Computed values

Compound & Symmetry & Case & Method & Remark & Result \\
\hline
CaMgNiGe2 & I-4m2 & - & r2SCAN & - & interband ε$_{2}$ at 3 eV 8.3; interband ε$_{2}$ at 5 eV 7.4 \\
NaFe(SeO$_{3}$)$_{2}$ & Pnma & - & r²SCAN+U & - & largest sphere-integrated spin magnetisation 4.00 Bohr magnetons; average spin splitting in the highest 1 eV of occupied states 0.013 eV; mean spin-splitting energy over the first 1 eV of the unoccupied bands 0.00 eV; total energy of the lowest non-AM ordering minus that of the lowest AM ordering 0.5 meV per magnetic atom \\
LiGd$_{2}$Ru & Fm$\bar{3}$m & - & r2SCAN & - & optical absorption per unit volume of a small spherical particle in water between 400 and 700 nm 17 μm²/μm³; optical absorption per unit volume of a small spherical particle in water between 700 and 1350 nm 7.1 μm²/μm³ \\
LaNiGa2 & Cmmm & - & r2SCAN & - & electron occupation of the 5d subshell per lanthanum atom 2.1; band center ε_5d − E$_{F}$ of occupied La states -2.21 eV; electron occupation of the 4f subshell per lanthanum atom 0.2; band center ε_4f − E$_{F}$ of occupied La states -1.43 eV; electron occupation of the 3d subshell per nickel atom 8.8; band center ε_3d − E$_{F}$ of occupied Ni states -1.92 eV \\
Pd2AgAu3 & Fddd & - & r2SCAN & - & E$_{f}$ -0.1 eV atom⁻¹ \\
NaMo2(PO4)3 & C2 & - & r²SCAN+U & - & mean atoms-in-molecules (AIM) charge on Na 0.91 e; mean atoms-in-molecules (AIM) charge on Mo 2.55 e; mean atoms-in-molecules (AIM) charge on P 3.91 e; mean atoms-in-molecules (AIM) charge on O -1.48 e \\
CsAlGeSe$_{3}$ & Cmcm & - & r²SCAN+rVV10 & - & c-axis hole effective mass 0.18 m_e; effective mass of holes in the a direction 0.49 m_e; hole effective mass along b 1.7 m_e \\
BaYCu$_{2}$O$_{5}$ & P4/mmm & - & r2SCAN & - & E$_{f}$ -2.1 eV atom⁻¹ \\
Ba$_{2}$GdNbO$_{6}$ & Fm$\bar{3}$m & 155Gd Mössbauer spectrum & r2SCAN & - & Gd Mössbauer isomer shift with respect to a source in SmPd$_{3}$ 0.43 mm/s; electric quadrupole interaction parameter eQV_zz for gadolinium 0.00 mm/s \\
RbPbPS$_{4}$ & P2$_{1}$2$_{1}$2$_{1}$ & - & r²SCAN+rVV10 & - & elastic modulus c$_{11}$ 24.6 GPa; elastic modulus c$_{12}$ 9.0 GPa; elastic modulus c$_{13}$ 19.0 GPa; elastic modulus c$_{22}$ 47.0 GPa; elastic modulus c$_{23}$ 10.1 GPa; elastic modulus c$_{33}$ 37.8 GPa \\
Y3Zn4Al2 & C2/m & - & r2SCAN & metallic, and in good metals electrons carry most of the heat & Pugh's ratio B/G 1.41; longitudinal sound velocity 5.29 km s⁻¹; transverse sound velocity 3.19 km s⁻¹; Debye velocity 3.53 km s⁻¹; Debye temperature (Θ$_{D}$) 385 K; minimum lattice thermal conductivity 0.87 W/mK \\
Nb$_{4}$MoS$_{10}$ & R3m & - & r²SCAN+rVV10 & - & NN Mo–S separation 2.44 angstrom; NN Nb–S separation 2.47 angstrom \\
MgHf$_{12}$In$_{3}$ & P4/mmm & - & r2SCAN & - & electron occupation of the 5d subshell per hafnium atom 3.1; band center ε_5d − E$_{F}$ of occupied Hf states -1.54 eV; electron occupation of the 5s subshell per indium atom 1.0; band center ε_5s − E$_{F}$ of occupied In states -6.56 eV; electron occupation of the 5p subshell per indium atom 2.5; band center ε_5p − E$_{F}$ of occupied In states -2.75 eV \\
KLuPo$_{2}$ & P6$_{3}$/mmc & - & r²SCAN shifted to the HSE06 gap+SOC & - & n$_{∞}$ 2.86; high-frequency dielectric constant ε$_{∞}$ 8.16; refractive index at a wavelength of 589 nm 3.68; long-wavelength Δn 0.264; birefringence at 589 nm 0.558; absorption threshold for vertical transitions at α = 1 μm⁻¹ 1.52 eV \\
Y$_{6}$PTe$_{5}$ & C2/m & - & r²SCAN+rVV10 & - & ⟨ε$_{2}$^inter⟩ (800–2500 nm) 24 \\
La$_{3}$PSe$_{6}$ & Cmc2$_{1}$ & - & HSE06 & - & calculated smallest direct band-gap energy E$_{g}$,dir 2.34 eV; calculated band gap including spin-orbit coupling 2.15 eV \\
MgNi$_{3}$C & Pm$\bar{3}$m & - & r2SCAN & - & optical absorption per unit volume of a small spherical particle in water between 400 and 700 nm 20 μm²/μm³; optical absorption per unit volume of a small spherical particle in water between 700 and 1350 nm 8.3 μm²/μm³ \\
KSr$_{4}$Sb$_{3}$O$_{12}$ & Im$\bar{3}$m & - & HSE06 & - & calculated band gap including spin-orbit coupling 4.19 eV \\
LaCrAl5 & P4/mmm & - & r2SCAN & metallic, and in good metals electrons carry most of the heat & Pugh's ratio B/G 1.36; longitudinal sound velocity 6.06 km s⁻¹; transverse sound velocity 3.69 km s⁻¹; Debye velocity 4.08 km s⁻¹; Debye temperature (Θ$_{D}$) 445 K; minimum lattice thermal conductivity 1.0 W/mK \\
CrTa$_{6}$C$_{3}$S$_{6}$ & C2/m & - & r2SCAN & - & NN Ta–C separation 2.21 angstrom; NN Cr–S separation 2.43 angstrom \\
Ti$_{2}$Ni$_{2}$InSb & I$\bar{4}$2d & - & r2SCAN & - & effective mass of electrons 0.91 m_e \\
TaCoRhZn & F$\bar{4}$3m & - & r2SCAN & - & G-modulus 82.4 GPa; tensile modulus 219 GPa; Poisson coefficient 0.33; mass density 12.2 g/cm³; B 214 GPa; universal anisotropic index 1.0 \\
MnAu2Zn6 & C2/m & - & r2SCAN & - & D(E$_{F}$) with spin-orbit interaction 0.30 per eV per atom \\
Pd$_{2}$PtAg$_{5}$ & Pbam & - & r2SCAN & - & electron occupation of the 4d subshell per palladium atom 9.5; band center ε_4d − E$_{F}$ of occupied Pd states -2.02 eV; electron occupation of the 5d subshell per platinum atom 9.3; band center ε_5d − E$_{F}$ of occupied Pt states -2.24 eV; electron occupation of the 4d subshell per silver atom 9.8; band center ε_4d − E$_{F}$ of occupied Ag states -4.42 eV \\
LaMo$_{2}$O$_{6}$ & P2$_{1}$ & - & r²SCAN+U & - & mean atoms-in-molecules (AIM) charge on La 2.29 e; mean atoms-in-molecules (AIM) charge on Mo 2.50 e; mean atoms-in-molecules (AIM) charge on O -1.21 e \\
ScRu$_{2}$RhGa$_{4}$ & R$\bar{3}$m & - & r2SCAN & - & ⟨ε$_{2}$^inter⟩ (800–2500 nm) 22 \\
TaWCrMn & F-43m & - & r2SCAN & - & G-modulus 132 GPa; tensile modulus 342 GPa; Poisson coefficient 0.29; mass density 14.1 g/cm³; B 276 GPa; universal anisotropic index 0.48 \\
HfSe3 & P21/m & - & r²SCAN+rVV10 & - & effective mass of electrons 0.39 m_e \\
Rb$_{3}$Sr$_{2}$PuO$_{6}$ & C2/m & - & r²SCAN+U & - & mean atoms-in-molecules (AIM) charge on Rb 0.81 e; mean atoms-in-molecules (AIM) charge on Sr 1.57 e; mean atoms-in-molecules (AIM) charge on Pu 2.52 e; mean atoms-in-molecules (AIM) charge on O -1.35 e \\
KSr2SbCl8 & P2/m & - & r²SCAN+rVV10 & - & chlorine 3p band centre (filled states only, valence band top at zero) -1.94 eV \\
La6SnS5 & C2/m & - & r²SCAN+rVV10 & - & electronic density of states at the Fermi level N(E$_{F}$) 0.43 per eV per atom \\
AuZn & P2/m & - & r2SCAN & - & D(E$_{F}$) with spin-orbit interaction 0.23 per eV per atom \\